First-principles data

formula & system & method & remark & result \\
\hline
otherwise clean GaN(10-10) surface & reaction CH3* + H* → CH4(g) (recombinative desorption) at two top atoms that face each other across a trough (Ga-CH3 and N-H), 1.32 nm² supercell & r²SCAN+rVV10 & - & Bader atomic charge Q(Ga) of the reacting atom in the transition-state structure 1.63 e; Bader atomic charge Q(N) of the reacting atom in the transition-state structure -1.57 e; Bader atomic charge Q(H) of the reacting atom in the transition-state structure 0.38 e; Bader atomic charge Q(C) of the reacting atom in the transition-state structure -0.48 e \\
clean GaAs(110) & reaction Si2H6(g) → SiH3* + SiH3* (dissociative adsorption; SiH3 goes to the Ga atom and SiH3 to the As atom) at two top atoms that face each other across a trough (bare Ga and bare As), 1.35 nm² cell & r²SCAN+rVV10 & - & Bader atomic charge Q(Ga) of the reacting atom in the transition-state structure 0.79 e; Bader atomic charge Q(As) of the reacting atom in the transition-state structure -0.95 e \\
fluorinated β-Ga2O3(010) with 2.9 terminal and 8.7 bridging F per nm² & etch step *GaF2 + *O + HF(g) + H2O(g) → *GaF2-F + *O-H + H2O(g) (HF splitting its H-F bond over GaF2 and O, with H2O as the proton's relay), at a site with one Ga that starts bonded to F at 1.75, F at 1.99, O at 1.87, O at 1.87 and O at 2.05 Å, 1.37 nm² cell & r²SCAN+rVV10 & the surface is metastable, as it has a lower form; charges from the smooth valence density & atoms-in-molecules charge on the reacting gallium atom in the transition structure 2.08 e; atoms-in-molecules charge on the reacting fluorine atom in the transition structure -0.74 e \\
bare GaSb(110) & etch step CH3F(g) → CH3 (on 1 Sb) + F (on 1 Ga) (CH3F breaking its C-F bond), 1.58 nm² cell & r²SCAN+rVV10 & charges from the smooth valence density & atoms-in-molecules charge on the reacting gallium atom in the transition structure 0.62 e; atoms-in-molecules charge on the reacting carbon atom in the transition structure 0.04 e; atoms-in-molecules charge on the reacting fluorine atom in the transition structure -0.66 e \\